HSE06 predicts that BaCaF4 (Cmc21) has a calculated band gap of 8.47 eV.

PBEsol predicts that CsNdHgSe3 (Cmcm) has a lowest frequency by PBEsol among the optical phonons at the zone's centre and the waves that double the cell of 14 cm⁻¹.

r2SCAN predicts that CuSi2P3 (Cc) has a calculated band gap of 0.53 eV.

r2SCAN predicts that Cs2CaPbH6 (P4/mmm) has a calculated Kane energy of the transition across the least direct gap of 8.37 eV and a calculated height of the onset of absorption above the band gap of 0.01 eV.